First-principles data

[r2SCAN] monoclinic hafnium oxide (#14), Lu–W complex (Lu_Hf–W_Hf), charge +1, atom: O with 1 W at 1.86 Å, 1 Hf at 2.19 Å and 1 Lu at 2.35 Å, 1.9 Å from the defect: ground-state Bader charge of O = -1.15 e, shift in the QTAIM atomic charge of O from its value in the defect-free crystal = 0.15 e
[r²SCAN on r²SCAN+rVV10 geometries] α-quartz SiO2(10-10) carrying 7.6 nm⁻² of vicinal silanols, surface O atom (bonded to H and Si, and to Al of the adsorbate; donating an H bond to O; level with the adsorbate-free surface's top heavy atom) beside intact adsorbed AlMe3, surface coverage 0.76 nm⁻²: ground-state Bader charge of O = -1.58 e, Bader charge on core-ionised O, counting the hole's positive charge = -0.93 e